PBEsol gives Ca<sub>2</sub>PdIn [No. 123] a C33 of 53.02 GPa, a C44 of 29.97 GPa, a direction-averaged ω<sub>p</sub> of 5.804 eV, an intraband plasma energy for polarisation parallel to the basal plane of 5.600 eV, a ħω_p,c of 6.192 eV and a directionally averaged resistivity–mean free path product of 12.11 10⁻¹⁶ Ω m².

PBEsol gives BaCuP [No. 109] a C33 of 134.4 GPa, a C44 of 34.74 GPa, an isotropic Poisson ratio (VRH) of 0.259, a longitudinal sound speed in the polycrystalline material of 4.470 km s⁻¹, a S-wave velocity of the polycrystalline material of 2.551 km s⁻¹ and a Debye temperature Θ<sub>D</sub> from the average sound velocity of 300.5 K.

PBEsol predicts that VMo2B2 [P4/mbm] has a C33 of 566.4 GPa, a C44 of 222.0 GPa, an isotropic Poisson ratio (VRH) of 0.230, a longitudinal sound speed in the polycrystalline material of 8.410 km s⁻¹, a S-wave velocity of the polycrystalline material of 4.982 km s⁻¹ and a Debye temperature Θ<sub>D</sub> from the average sound velocity of 747.2 K.

PBEsol predicts that YRu2GeP [I4mm] has a C33 of 256.9 GPa, a C44 of 82.14 GPa, a direction-averaged ω<sub>p</sub> of 4.655 eV, an intraband plasma energy for polarisation parallel to the basal plane of 3.885 eV, a ħω_p,c of 5.901 eV and a directionally averaged resistivity–mean free path product of 14.59 10⁻¹⁶ Ω m².

PBEsol gives Ir4Cu3 [R3] a C33 of 440.1 GPa, a C44 of 101.2 GPa, an isotropic Poisson ratio (VRH) of 0.321, a longitudinal sound speed in the polycrystalline material of 4.974 km s⁻¹, a S-wave velocity of the polycrystalline material of 2.556 km s⁻¹ and a Debye temperature Θ<sub>D</sub> from the average sound velocity of 361.8 K.

PBEsol predicts that Ni<sub>3</sub>FeAl<sub>4</sub> [No. 123] has a C33 of 227.2 GPa, a C44 of 131.2 GPa, an isotropic Poisson ratio (VRH) of 0.289, a longitudinal sound speed in the polycrystalline material of 6.979 km s⁻¹, a S-wave velocity of the polycrystalline material of 3.804 km s⁻¹ and a Debye temperature Θ<sub>D</sub> from the average sound velocity of 557.3 K.

SG4 predicts that Hf<sub>2</sub>WAl<sub>3</sub> [No. 166] has a C33 of 289.7 GPa, a C44 of 112.7 GPa, an isotropic Poisson ratio (VRH) of 0.230, a longitudinal sound speed in the polycrystalline material of 5.359 km s⁻¹, a S-wave velocity of the polycrystalline material of 3.175 km s⁻¹ and a Debye temperature Θ<sub>D</sub> from the average sound velocity of 405.4 K.

PBEsol predicts that scheelite-type ScVO4 [I41/a] has a C33 of 235.1 GPa, a C44 of 44.50 GPa, an isotropic Poisson ratio (VRH) of 0.395, a longitudinal sound speed in the polycrystalline material of 7.229 km s⁻¹, a S-wave velocity of the polycrystalline material of 3.008 km s⁻¹ and a Debye temperature Θ<sub>D</sub> from the average sound velocity of 465.2 K.

PBEsol predicts that LaCu<sub>4</sub>Ag<sub>2</sub> [No. 139] has a C33 of 175.3 GPa, a C44 of 20.43 GPa, an isotropic Poisson ratio (VRH) of 0.372, a longitudinal sound speed in the polycrystalline material of 4.046 km s⁻¹, a S-wave velocity of the polycrystalline material of 1.827 km s⁻¹ and a Debye temperature Θ<sub>D</sub> from the average sound velocity of 242.9 K.

PBEsol predicts that Hf<sub>2</sub>NbCN<sub>2</sub> [No. 139] has a C33 of 564.6 GPa, a C44 of 133.7 GPa, a direction-averaged ω<sub>p</sub> of 6.870 eV, an intraband plasma energy for polarisation parallel to the basal plane of 8.063 eV, a ħω_p,c of 3.400 eV and a directionally averaged resistivity–mean free path product of 9.118 10⁻¹⁶ Ω m².

PBEsol gives BaMgAu<sub>2</sub>Zn [No. 119] a C33 of 79.72 GPa, a C44 of 25.83 GPa, a direction-averaged ω<sub>p</sub> of 4.657 eV, an intraband plasma energy for polarisation parallel to the basal plane of 4.962 eV, a ħω_p,c of 3.978 eV and a directionally averaged resistivity–mean free path product of 16.64 10⁻¹⁶ Ω m².

PBEsol predicts that YScCu<sub>2</sub>O<sub>4</sub> [No. 164] has a C33 of 331.8 GPa, a C44 of 15.65 GPa, an isotropic Poisson ratio (VRH) of 0.371, a longitudinal sound speed in the polycrystalline material of 6.187 km s⁻¹, a S-wave velocity of the polycrystalline material of 2.800 km s⁻¹ and a Debye temperature Θ<sub>D</sub> from the average sound velocity of 391.7 K.